r²SCAN predicts that KPtIO6 (#149) (temp. 600 K) has a cubic forces at classical thermal displacements percent of harmonic of 18, a four phonon percent of heat carrying phonons scattering of 17 and a tunnelling percent of conductivity of 5.
r2SCAN+rVV10 gives Ba2SiSe2S2 (#11) (temp. 300 K) a cubic forces at classical thermal displacements percent of harmonic of 18, a four phonon percent of heat carrying phonons scattering of 28 and a tunnelling percent of conductivity of 29.